Calculated properties

Calculations on the band of the bend of OH bonded to Si (the higher in wavenumber of 2 such; one mode per cell) at the reacting site after the step Mg-O-H* + Hf(NMe2)4 → Mg-O-Hf(NMe2)3* + HNMe2 (earlier: MgCp2 binds at O-H and loses Cp as CpH, then H2O replaces the grafted group's Cp with OH, releasing CpH) on alpha-cristobalite SiO₂ (101) surface carrying 4.9 × 10¹⁴ single silanols/cm² (1.6 nm² cell) with GGA-PBEsol (remark: such values missed their lab check in r2SCAN+rVV10; the product may have lower forms) yield a harmonic frequency of 1199 cm-1.